Calculated properties

crystal & system & theory & result \\
\hline
gaseous CuCp(py) & py: pyridine & PBE0-D3(BJ) & shortest Cu-C distance, centre to ligand 2.192 Å; r_max(Cu–C), central atom to ligand 2.210 Å; central-atom-to-ligand Cu-N distance 1.887 Å; central Cu atomic charge from intrinsic atomic orbitals 0.79 e; Bader charge of the central Cu atom 0.54 e \\
gaseous Cu(C5Me5)2 & - & PBE0-D3(BJ) & shortest Cu-C distance, centre to ligand 2.037 Å; r_max(Cu–C), central atom to ligand 2.940 Å; central Cu atomic charge from intrinsic atomic orbitals 1.03 e; Bader charge of the central Cu atom 0.65 e \\
gaseous CuCp(py)⁻ & doublet, anion of: (cyclopentadienyl)(pyridine)copper & ωB97X-D3(BJ) & shortest Cu–C bond length (central atom to ligand) 2.122 Å; longest center-to-ligand Cu–C distance 2.879 Å; Cu–N separation 1.899 Å; ∠(Cp_cent–Cu–N) 156 deg \\
gaseous CuCp(SMe2)⁻ & doublet, in loosely held pieces, anion of: (cyclopentadienyl)(dimethyl sulfide)copper & ωB97X-D3(BJ) & closest Cu-C distance 2.130 Å; Cu–S separation 2.176 Å \\
gaseous Cu(allyl)2 & - & PBE0-D3(BJ) & shortest Cu-C distance, centre to ligand 2.017 Å; r_max(Cu–C), central atom to ligand 2.361 Å; central Cu atomic charge from intrinsic atomic orbitals 0.99 e; Bader charge of the central Cu atom 0.61 e \\
gaseous CuCp(PF3)⁺ & doublet, cation of: (cyclopentadienyl)(trifluorophosphine)copper & ωB97X-D3(BJ) & shortest Cu–C bond length (central atom to ligand) 2.249 Å; longest center-to-ligand Cu–C distance 2.282 Å; Cu–P separation 2.199 Å; ∠(Cp_cent–Cu–P) 172 deg \\
gaseous CuCp2 & - & PBE0-D3(BJ) & shortest Cu-C distance, centre to ligand 2.054 Å; r_max(Cu–C), central atom to ligand 2.525 Å; central Cu atomic charge from intrinsic atomic orbitals 1.12 e; Bader charge of the central Cu atom 0.74 e \\